Computed values

At the GFN1-xTB (tight binding) level, GeSi<sub>5</sub>C<sub>6</sub> (P3m1) shows an electron effective mass of 0.66 m_e.
According to GGA-PBE, α-NaH2N (Fddd) (+4.5% uniaxial strain along [001], other dimensions held) has an electron effective mass of 0.45 m_e.
According to r²SCAN, BaPbTi<sub>2</sub>O<sub>6</sub> (Pmm2) (remark: doubtful) has an electron effective mass of 0.73 m_e.
According to GGA-PBEsol, La<sub>2</sub>BiAlO<sub>6</sub> (C2/m) has an electron effective mass of 1.19 m_e.
At the r²SCAN level, ScInAl2N4 (P3m1) shows an electron effective mass of 0.31 m_e.
At the GGA-PBE level, RbAlO2 (Fd-3m) (+3% biaxial strain in the (110) plane, other dimensions held) shows an electron effective mass of 0.39 m_e.
At the GGA-PBE level, ordered W<sub>0.75</sub>Mo<sub>0.25</sub>S<sub>1.75</sub>Se<sub>0.25</sub> (P3m1) (ε_[1-100] = -0.5%, uniaxial) (remark: doubtful) shows an electron effective mass of 0.60 m_e.
According to mBJ, Sr<sub>2</sub>HfPbO<sub>6</sub> (Fm-3m) (external pressure of 4.5 GPa) has an electron effective mass of 0.44 m_e.
At the PBE+D3(BJ) level, B<sub>4</sub>N<sub>3</sub>P (R-3m) shows an electron effective mass of 0.65 m_e.
At the r2SCAN+D3(BJ) level, ordered Sb<sub>2</sub>S<sub>1.5</sub>Se<sub>1.5</sub> (P2<sub>1</sub>/m) (under biaxial strain of +1% in the (001) plane, other dimensions fixed) shows an electron effective mass of 0.35 m_e.
According to rSCAN, ordered W<sub>0.25</sub>Mo<sub>0.75</sub>S<sub>2</sub> (Pmm2) (under biaxial strain of +3% in the (010) plane, other dimensions fixed) has an electron effective mass of 0.58 m_e.
At the GGA-PBE level, ScNbO4 (Cmmm) shows an electron effective mass of 0.86 m_e.
At the GGA-PBE level, ordered NaTa<sub>0.5</sub>Nb<sub>0.5</sub>O<sub>3</sub> (R3) (under biaxial strain of +2% in the (0001) plane, other dimensions fixed) shows an electron effective mass of 0.80 m_e.
At the r²SCAN level, KBiSn2O6 (Fm-3m) shows an electron effective mass of 0.29 m_e.
At the r²SCAN level, NaLiMg2F6 (Amm2) (at 5 GPa) shows an electron effective mass of 0.59 m_e.
According to mBJ, ZnIn<sub>6</sub>SiN<sub>8</sub> (P3m1) has an electron effective mass of 0.13 m_e.
According to r²SCAN, ordered Sc<sub>0.5</sub>In<sub>0.5</sub>N (C2/m) (biaxial ε<sub>∥</sub> = -2.25%, (001) plane) has an electron effective mass of 0.45 m_e.
According to GGA-PBE, ordered Y<sub>3</sub>Sc<sub>0.5</sub>In<sub>0.5</sub>N<sub>4</sub> (C2/m) has an electron effective mass of 0.27 m_e.
At the DFT-LDA level, YScInN<sub>3</sub> (P3m1) shows an electron effective mass of 0.48 m_e.
According to GGA-PBEsol, ordered Li<sub>2</sub>Si<sub>0.5</sub>Ge<sub>0.5</sub>O<sub>3</sub> (Cm) (ε_[001] = -1.2%, uniaxial) has an electron effective mass of 0.57 m_e.
At the r²SCAN level, ordered Sc<sub>0.5</sub>Al<sub>0.5</sub>N (P3m1) (external pressure of 20 GPa) shows an electron effective mass of 0.52 m_e.
At the GGA-PBE level, rhombohedral perovskite KNbO<sub>3</sub> (ε_[11-20] = +0.5%, uniaxial) shows an electron effective mass of 0.71 m_e.
At the PBE+D3 level, a two-dimensional (2D) nanosheet of In<sub>4</sub>Ga<sub>2</sub>Se<sub>5</sub>S (biaxial in-plane strain ε = -1.5%) shows an electron effective mass of 0.21 m_e.
According to GGA-PBE, Ba<sub>2</sub>YTaO<sub>6</sub> (P4/mmm) (ε_[110] = -1%, uniaxial) has an electron effective mass of 0.60 m_e.